Computed values

compound  space group  theory  share of polar phonons in the pure crystal's scattering of electrons at 600 K [%]  ratio of the best axis's peak power factor with electrons at 600 K by AMSET to the worst axis's at that doping  peak power factor with electrons at 600 K by AMSET along the best axis [μW/(cm K²)]  conductivity with 10¹⁹ electrons per cm³ at 600 K by AMSET [S/cm]  mobility with 10¹⁹ electrons per cm³ at 600 K by AMSET [cm²/(V s)]
Ca$_3$SnF$_2$  Cmcm  AMSET without the carriers' screening of phonons (r2SCAN's bands fitted to HSE06's, with spin-orbit coupling)  98  31.7  27.9  18  11
Tl$_2$SiSe$_3$  P$\bar{1}$  AMSET without the carriers' screening of phonons (r2SCAN's bands fitted to HSE06's, with spin-orbit coupling)  92  1.9  8.9  9  5
gudmundite (FeSbS)  -  AMSET without the carriers' screening of phonons (r2SCAN's bands fitted to HSE06's, with spin-orbit coupling)  79  2.7  72.1  10  6
Ba$_2$ZnS$_3$  Pnma  AMSET without the carriers' screening of phonons (r2SCAN's bands fitted to HSE06's, with spin-orbit coupling)  99  7.6  6.4  13  8
Cu2HgSiSe2S2  C2  AMSET without the carriers' screening of phonons (r2SCAN's bands fitted to HSE06's, with spin-orbit coupling)  95  1.7  5.9  144  90
Ca3Al2P4  C2/c  AMSET without the carriers' screening of phonons (r2SCAN's bands fitted to HSE06's, with spin-orbit coupling)  97  2.5  9.7  15  9
MgCu<sub>2</sub>SiTe<sub>4</sub>  I-42m  AMSET without the carriers' screening of phonons (r2SCAN's bands fitted to HSE06's, with spin-orbit coupling)  83  2.0  16.6  90  56
Al8SbAs7  F-43m  AMSET without the carriers' screening of phonons (r2SCAN's bands fitted to HSE06's, with spin-orbit coupling)  97  1.0  13.9  150  94
chalcopyrite AgGaS$_2$  I$\bar{4}$2d  AMSET without the carriers' screening of phonons (r2SCAN's bands fitted to HSE06's, with spin-orbit coupling)  90  1.0  4.5  120  75
La$_2$MgNiO$_6$  R$\bar{3}$  AMSET without the carriers' screening of phonons (r2SCAN's bands fitted to HSE06's, with spin-orbit coupling)  98  1.2  5.4  5  3
LaSc$_3$Se$_6$  P2$_1$/m  AMSET without the carriers' screening of phonons (r2SCAN's bands fitted to HSE06's, with spin-orbit coupling)  98  28.3  8.3  17  10
Cs$_2$Sb$_4$S$_7$  C2/c  AMSET without the carriers' screening of phonons (r2SCAN's bands fitted to HSE06's, with spin-orbit coupling)  91  93.7  5.5  6  4
Sr$_3$AlO$_4$F  I4/mcm  AMSET without the carriers' screening of phonons (r2SCAN's bands fitted to HSE06's, with spin-orbit coupling)  99  1.1  1.2  13  8
TlLaSe$_2$  R$\bar{3}$m  AMSET without the carriers' screening of phonons (r2SCAN's bands fitted to HSE06's, with spin-orbit coupling)  98  2.5  11.6  5  3
Cu$_2$CdSiSeS$_3$  Cm  AMSET without the carriers' screening of phonons (r2SCAN's bands fitted to HSE06's, with spin-orbit coupling)  94  1.3  5.7  115  72
AgMg$_2$InSe$_4$  Cm  AMSET without the carriers' screening of phonons (r2SCAN's bands fitted to HSE06's, with spin-orbit coupling)  96  1.6  4.1  102  64
RbIn$_5$S$_8$  C2/m  AMSET without the carriers' screening of phonons (r2SCAN's bands fitted to HSE06's, with spin-orbit coupling)  98  4.9  4.1  47  29
KNaTe  Pnma  AMSET without the carriers' screening of phonons (r2SCAN's bands fitted to HSE06's, with spin-orbit coupling)  99  1.1  1.8  33  21
CsGaS$_2$-mC16  -  AMSET without the carriers' screening of phonons (r2SCAN's bands fitted to HSE06's, with spin-orbit coupling)  98  13.8  7.3  13  8
CsIn$_5$S$_8$  C2/m  AMSET without the carriers' screening of phonons (r2SCAN's bands fitted to HSE06's, with spin-orbit coupling)  98  2.8  5.3  41  26
CsSbS2  P21/c  AMSET without the carriers' screening of phonons (r2SCAN's bands fitted to HSE06's, with spin-orbit coupling)  97  73.3  7.5  6  4
ZnInPS  R3m  AMSET without the carriers' screening of phonons (r2SCAN's bands fitted to HSE06's, with spin-orbit coupling)  98  1.1  5.2  162  101
Cd$_3$O$_2$S  Cc  AMSET without the carriers' screening of phonons (r2SCAN's bands fitted to HSE06's, with spin-orbit coupling)  89  1.1  3.9  137  85
chalcopyrite MgSiAs2  I-42d  AMSET without the carriers' screening of phonons (r2SCAN's bands fitted to HSE06's, with spin-orbit coupling)  94  1.6  29.9  124  78
Tl$_2$Cu$_2$SnS$_4$  Ibam  AMSET without the carriers' screening of phonons (r2SCAN's bands fitted to HSE06's, with spin-orbit coupling)  99  3.5  3.9  18  12
CuAlSeS  I212121  AMSET without the carriers' screening of phonons (r2SCAN's bands fitted to HSE06's, with spin-orbit coupling)  96  1.2  9.5  117  73
MgHg$_2$Se$_3$  Imm2  AMSET without the carriers' screening of phonons (r2SCAN's bands fitted to HSE06's, with spin-orbit coupling)  98  1.1  3.2  192  120
Sc$_2$O$_2$S  P6$_3$/mmc  AMSET without the carriers' screening of phonons (r2SCAN's bands fitted to HSE06's, with spin-orbit coupling)  100  1.7  6.4  18  11
AuGaTeS  Cc  AMSET without the carriers' screening of phonons (r2SCAN's bands fitted to HSE06's, with spin-orbit coupling)  92  1.4  21.5  83  52